Calculations on SnPtS3Te (space group P3m1, trigonal) with HSE06 hybrid DFT yield an electronic density of states near the Fermi level (within about 0.2 eV) of 0.184 states/eV per atom.